First-principles data

| compound | space group | system | functional | substitutional energy [eV] |
|---|---|---|---|---|
| Hf6C5 | C2/m | P substituting for C (site 3 of 3), 1 in 15 | PBEsol | 0.56 |
| In2Al2N3P | Cm | O substituting for N (next to 2 Al), 1 in 12 | PBEsol | -2.06 |